Computed values

Crystal & Symmetry & System & Theory & Remark & Result \\
\hline
hexagonal rhenium (Re) & P6$_3$/mmc & substitutional Cd atom (CdRe) & r2SCAN & not checked against measurements & E$_{sol}$(Cd) vs. bulk Cd 2.00 eV \\
Cl diffusion along the coincidence interface of Cu(111) with Ta-terminated trigonal Ta2N(0001) & - & matched at 13:9 surface cells, rotated by 13.9°, Ta2N strained by -1.2% and -1.2% & RPBE & the same calculation in r2SCAN missed its lab check; an idealized interface & relative stability of substitutional Cl (energy above the lowest-energy Cl state there) 0.32 eV; substitutional chlorine–copper vacancy pair energy relative to the most stable chlorine state there 0.00 eV \\
cubic boron arsenide & F$\bar{4}$3m & pair made of a missing B atom and substitutional Ge on the B site (VB–GeB), in the lowest form on its migration path & PBEsol & not checked against measurements & relaxation volume at charge -2, Fermi level at the top of the valence band 12.0 Å3; relaxation volume of the defect with charge -2, electron chemical potential at the CBM 14.3 Å3 \\
OH-terminated amorphous InGaZnO$_4$ (6.9 OH nm⁻²) & - & band of the Ga-O stretch of O bonded to Ga and W (one mode per cell) at the reacting site before the step O-WF5* + H2O → O-WF4(OH)* + HF (earlier: WF6 binds at O-H and loses F as HF), 1.2 nm² cell & r2SCAN+rVV10 & one small patch, and a learned potential made the glass; less sure, as it couples to atoms that were held & proportion of the band due to the named motion 72 % \\